## Hf2Si2O5N2 (amorphous), reaction Si-N + H2 → Si-H + H-N of one molecule with one Si-N bond, at one 1.69 Å bond picked as typical, with the attacked Si bonded to 2 O and 2 N, and the leaving N to 3 Si at angles of 120° and 151° to the bond
r2SCAN+rVV10 results
remark: this method missed its lab check on reaction energies; a learned potential made the glass; other bonds change too; the search is unsure in glasses with a metal; the attacked bond doesn't fully break
reaction energy ΔE referenced to the isolated molecule and the bare glass, negative if favorable: 1.47 eV

## amorphous Zr41Si11N48 with one added Re atom, relaxed from the largest voids, mean over sites
r²SCAN results
remark: a learned potential made the glass
atoms-in-molecules (AIM) charge on Re in its relaxed site: -0.24 e
VB(Re), relaxed site: 20.1 Å3
magnetic moment of Re at its equilibrium site: 0 μ_B
distance from Re to its nearest neighbor at rest: 2.10 Å